Calculated properties

Crystal & Symmetry & Case & Theory & Remark & Result \\
\hline
AsClSe & - & neutral As$_\text{Se}$ in a sheet, 36-atom cell & r2SCAN meta-GGA & doubtful & workfunction 5.7 eV \\
Al$_3$AuRu$_2$ & - & slab model of the (110) surface, about 11 Å thick (on the ordered crystal's own axes), with Ga for the outermost Al & r2SCAN meta-GGA & - & workfunction 4.7 eV \\
monoclinic ordered In$_{0.5}$Ga$_{0.5}$N & No. 7 & As$_\text{N}$ (site 3 of 4), 1 in 16 & GGA-PBEsol & - & ΔE$_{sub}$ 1.6 eV \\
monoclinic ordered Cs$_{1.5}$K$_{1.5}$H$_2$F & No. 5 & - & SCAN+rVV10 & - & formation energy -1.2 eV atom⁻¹ \\
monoclinic ordered KTe$_{0.5}$Se$_{1.5}$ & No. 14 & (001) surface plane, 6.3 Å film & HSE06 hybrid DFT & - & surface energy 0.1 J/m² \\
cubic AgBiCaSr & No. 216 & neutral Ag$_\text{Ca}$, 32-atom cell, from the pure elements & PET-OMat-S (machine-learned potential) & - & defect formation energy 1.6 eV \\
monoclinic Co$_3$U & No. 12 & - & r²SCAN+rVV10 & - & near-Fermi-level density of states (DOS, window half-width ≈ 0.4 eV) 1.411 states/eV per atom \\
monoclinic ordered Li$_2$SiTe$_{0.5}$Se$_2$S$_{0.5}$ & No. 8 & - & GGA-PBEsol & - & mass per unit volume 3.361 g/cm3; mean nearest-neighbor separation 2.349 Å; cell length a 7.098 Å; b-axis lattice constant 12.14 Å; lattice parameter c 6.423 Å; conventional unit cell angle β 93.03 deg \\